Simulation summary

MgZnTeSe [R3m] / r2SCAN+rVV10 / dω_max/dP 9.4 cm-1/GPa / γi of the highest-frequency mode 1.73 / min. Grüneisen γ (modes ≥ 50 cm-1) 0.7 / elastic bulk modulus 51 GPa
K2SiAs2 [Ibam], holes / r2SCAN + SOC / 900 K Seebeck coefficient when doped to 1e+18 carriers per cubic centimeter 696 μV/K / 900 K Seebeck coefficient when doped to 1e+19 carriers per cubic centimeter 507 μV/K / 900 K Seebeck coefficient when doped to 1e+20 carriers per cubic centimeter 310 μV/K / 900 K Seebeck coefficient when doped to 1e+21 carriers per cubic centimeter 119 μV/K